Calculated properties

- AmOCl [P4/nmm, tetragonal], uniaxial [110] strain of +2.25%, laterally clamped: GGA-PBEsol net magnetic moment μ 2.00 μB per atom
- MnNi7 [I4/mmm, tetragonal]: PET-OMat-S (machine-learned potential) Hill shear modulus 89.10 GPa, polycrystalline Young's modulus (Hill) 229.9 GPa, elastic modulus C11 253.8 GPa, elastic modulus C12 150.4 GPa, elastic modulus C13 146.9 GPa, elastic modulus C33 249.5 GPa